PBEsol+SOC gives ZrSiC2 (R3m, No. 160) a conduction-band effective mass of 0.49 mₑ.
LDA predicts that TiSiC2 (P-4m2, No. 115) (remark: doubtful: the gap is so narrow that the bands may be inverted) has a conduction-band effective mass of 0.44 mₑ.
r²SCAN predicts that Na3As-type trilithium phosphide has a conduction-band effective mass of 0.31 mₑ.
r²SCAN gives T2-MgAl2C2 a conduction-band effective mass of 0.35 mₑ.
PBEsol predicts that ordered Mg0.5Zn0.5Se (P3m1, No. 156) has a conduction-band effective mass of 0.13 mₑ.
WC gives ringwoodite (dimagnesium silicate) a conduction-band effective mass of 0.38 mₑ.
PBE+D3(BJ) predicts that zincblende boron monophosphide (F-43m, No. 216) (+1.6% uniaxial strain along [001]) has a conduction-band effective mass of 0.31 mₑ. As measured, unstrained BP (zincblende, F-43m) has an electron mass of 0.67 m_e (300 K).
PBEsol predicts that YIn2Cu3O6 (C2/m, No. 12) has a conduction-band effective mass of 0.61 mₑ.
LDA predicts that SnO2 (P-3m1) has a conduction-band effective mass of 0.28 mₑ. Experimentally, SnO2 (P42/mnm) has an electron mass of 0.3 m_e (density-of-states).
PW91 predicts that cubic perovskite caesium cadmium fluoride has a conduction-band effective mass of 0.41 mₑ.
PBEsol predicts that BeHgS2 (R3m, No. 160) (+3.6% uniaxial strain along [0001]) has a conduction-band effective mass of 0.10 mₑ.
rev-vdW-DF2 gives ordered In0.75Al0.25N (R-3m, No. 166) a conduction-band effective mass of 0.10 mₑ.
PBEsol gives ordered In0.5Al0.5N (R-3m, No. 166) (remark: doubtful) a conduction-band effective mass of 0.19 mₑ.
rSCAN predicts that hexagonal diamond Si (P63/mmc) (at 4 GPa) has a conduction-band effective mass of 0.26 mₑ. When Si (phase not stated) at ambient pressure is measured, the electron mass is 0.19 m_e (lowest value of the anisotropic mass).
PBEsol gives zincblende zinc monoselenide (+2.25% biaxial strain in the (001) plane, other dimensions held) a conduction-band effective mass of 0.08 mₑ. In experiments on unstrained ZnSe (cubic, F-43m), the electron mass is 0.16 m_e.
PBE predicts that anatase titanium(IV) oxide (I4_1/amd, No. 141) (+2% biaxial strain in the (001) plane) has a conduction-band effective mass of 0.60 mₑ. Experimentally, unstrained TiO2 (anatase, I41/amd) has an electron mass of 1 m_e (approximate).